First-principles data

Q: What does r²SCAN+rVV10 give for a metal-ferroelectric-metal stack of (001)-oriented P4mm BaTiO₃ and Ir(001) electrodes at zero bias (16 cation planes thick, ending in TiO2 below and BaO above, fcc Ir strained to fit the film, abrupt single-domain model, polarized away from the top interface, at the interface that the polarization points toward) (remark: not checked against measurements)?
A: The interfacial O–Ir contact density (O in the film, Ir in the electrode) is 12.7 per nm², the length of the shortest contact between oxygen in the film and iridium in the electrode is 2.06 Å, the mean contact distance between the film's oxygen and the electrode's iridium atoms is 2.06 Å, the interfacial Ti–Ir contact density (Ti in the film, Ir in the electrode) is 25.4 per nm², the length of the shortest contact between titanium in the film and iridium in the electrode is 2.77 Å and the mean contact distance between the film's titanium and the electrode's iridium atoms is 2.78 Å.

Q: What does r²SCAN+rVV10 give for a metal-ferroelectric-metal stack of (001)-oriented P4mm PbTiO₃ and Ir(001) electrodes at zero bias (17 cation planes thick, ending in TiO2, fcc Ir strained to fit the film, abrupt single-domain model, at the interface that the polarization points toward) (remark: not checked against measurements)?
A: The interfacial O–Ir contact density (O in the film, Ir in the electrode) is 13.3 per nm², the length of the shortest contact between oxygen in the film and iridium in the electrode is 2.14 Å, the mean contact distance between the film's oxygen and the electrode's iridium atoms is 2.14 Å, the interfacial Ti–Ir contact density (Ti in the film, Ir in the electrode) is 26.6 per nm², the length of the shortest contact between titanium in the film and iridium in the electrode is 2.72 Å and the mean contact distance between the film's titanium and the electrode's iridium atoms is 2.72 Å.

Task: estimate the r²SCAN+rVV10 result for a shorted capacitor of polar (Pca21) ZrO2 (001) between O-ended IrO2(100) electrodes (8 cation planes thick, rutile IrO2 strained to fit the film, single domain, polarization counted from cubic fluorite, polarity named as it started, at the interface that the polarization points away from) (remark: not checked against measurements; the film didn't stay uniform, so its phase and any polarization are only the starting ones; an electrode reconstructed; an interface reacted; the film reconstructed here).
Answer: interfacial O–Ir contact density (O in the film, Ir in the electrode) 8.8 per nm², length of the shortest contact between oxygen in the film and iridium in the electrode 1.95 Å, mean contact distance between the film's oxygen and the electrode's iridium atoms 1.99 Å, interfacial Zr–O contact density (Zr in the film, O in the electrode) 11.3 per nm², length of the shortest contact between zirconium in the film and oxygen in the electrode 1.99 Å and mean contact distance between the film's zirconium and the electrode's oxygen atoms 2.28 Å

Q: What does r²SCAN+rVV10 give for a slab of Pca2_1 Hf₀.₅Zr₀.₅O₂(111) in contact on both sides with the (111) surface of short-circuited iridium electrodes (8 cation planes thick, ordered alloy, fcc Ir strained to fit the film, abrupt single-domain model, polarization counted from cubic fluorite, at the interface that the polarization points away from) (remark: not checked against measurements)?
A: The interfacial O–Ir contact density (O in the film, Ir in the electrode) is 8.8 per nm², the length of the shortest contact between oxygen in the film and iridium in the electrode is 1.98 Å, the mean contact distance between the film's oxygen and the electrode's iridium atoms is 2.14 Å, the interfacial Hf–Ir contact density (Hf in the film, Ir in the electrode) is 15.5 per nm², the length of the shortest contact between hafnium in the film and iridium in the electrode is 2.99 Å and the mean contact distance between the film's hafnium and the electrode's iridium atoms is 3.45 Å.

Task: estimate the r²SCAN+rVV10 result for a shorted capacitor of polar (Pca21) Hf0.5Zr0.5O2 (001) between O-ended IrO2(100) electrodes (4 cation planes thick, ordered alloy, rutile IrO2 strained to fit the film, abrupt single-domain model, polarization counted from cubic fluorite, polarity named as it started, at the interface that the polarization points toward) (remark: not checked against measurements; the film distorted out of its phase; the film reconstructed here).
Answer: interfacial O–Ir contact density (O in the film, Ir in the electrode) 7.6 per nm², length of the shortest contact between oxygen in the film and iridium in the electrode 1.89 Å, mean contact distance between the film's oxygen and the electrode's iridium atoms 1.99 Å, interfacial Hf–O contact density (Hf in the film, O in the electrode) 5.0 per nm², length of the shortest contact between hafnium in the film and oxygen in the electrode 2.08 Å and mean contact distance between the film's hafnium and the electrode's oxygen atoms 2.17 Å

Task: estimate the r²SCAN+rVV10 result for a shorted capacitor of tetragonal (P4mm) BaTiO3 (001) between Ir-ended IrAl(001) electrodes (17 cation planes thick, ending in TiO2, CsCl-type IrAl strained to fit the film, abrupt single-domain model, at the interface that the polarization points toward) (remark: not checked against measurements; the electrode is strained by up to 6.2%).
Answer: interfacial O–Ir contact density (O in the film, Ir in the electrode) 12.7 per nm², length of the shortest contact between oxygen in the film and iridium in the electrode 2.09 Å, mean contact distance between the film's oxygen and the electrode's iridium atoms 2.09 Å, interfacial Ti–Ir contact density (Ti in the film, Ir in the electrode) 25.4 per nm², length of the shortest contact between titanium in the film and iridium in the electrode 2.79 Å and mean contact distance between the film's titanium and the electrode's iridium atoms 2.79 Å